Computed values

Formula	Space group	Case	Theory	Energy difference ΔE with respect to the unstrained lattice [meV per atom]	avg. in-plane stress (+ = tension) [GPa]
cesium bismuth tantalum chloride (Cs₄BiTaCl₁₂)	R3̄m	-1% biaxial strain in the (0001) plane	PET-MAD-S 1.6+D3(BJ) (machine-learned potential)	0.460	-0.245